Calculated properties

1. a-InGaZnO<sub>4</sub> cooled at a rate of 270 × 10¹² K/s, In atom (with a share of the trapped electrons; neighbours O at 2.16, 2.19 and 2.19 Å; nearest metal In at 2.85 Å; 2.6 Å from the defect) at interstitial H (charge -1; as a hydroxyl; nearest metals Ga at 2.2 Å, In at 2.6 Å, In at 2.6 Å, Zn at 2.9 Å and In at 3.4 Å): LAK ΔSCF on r2SCAN geometries (remark: not checked against measurements; a learned potential made the glass; it may ionize in a larger cell; metals trap two of the electrons, and in HSE06 such forms are almost never as stable as charge +1; without the cell's charged background, about 0.2 eV higher per unit of positive charge) indium 3d core-level binding energy minus its mean value in the film without defects 0.08 eV